Calculated properties

DFT-r2SCAN run on CoPaNpS4 [P-1] finished: volume = 21.5 Å³ per atom
DFT-r2SCAN run on Pd3Pt2In4 [C2/m] finished: volume = 17.3 Å³ per atom
r2SCAN+rVV10 run on Cs2BeBr4 [Pnma] finished: volume = 34.5 Å³ per atom
r2SCAN+rVV10 run on Rb2UGeTe4 [P2/m] finished: volume = 36.5 Å³ per atom
DFT-r2SCAN run on Rb2NaIrH6 [Fm-3m] finished: volume = 14.3 Å³ per atom
DFT-r2SCAN run on Sc2Fe3Si [Amm2] finished: volume = 14.7 Å³ per atom
DFT-r2SCAN run on V12MoSi3 [Pmmm] finished: volume = 13.1 Å³ per atom
r2SCAN+rVV10 run on K3Ce2ScS6 [C2/m] finished: volume = 26.2 Å³ per atom
r2SCAN+U run on MgNb4VO12 [P1] finished: volume = 12.1 Å³ per atom
DFT-r2SCAN run on Ca2Sn3 [Cmce] finished: volume = 29.6 Å³ per atom
r2SCAN+rVV10 run on TlHfH2Cl8 [C2/m] finished: volume = 24.7 Å³ per atom
DFT-r2SCAN run on Fe6Rh5Ir [Immm] finished: volume = 13.4 Å³ per atom
r2SCAN+rVV10 run on BaScAs [P4/nmm] finished: volume = 33.0 Å³ per atom
DFT-r2SCAN run on antiperovskite Y3AlC finished: volume = 23.4 Å³ per atom
DFT-r2SCAN run on TlAg3Cl2F6 [C2/m] finished: volume = 17.4 Å³ per atom
r2SCAN+rVV10 run on PuBr2Cl3 [Cm] finished: volume = 30.6 Å³ per atom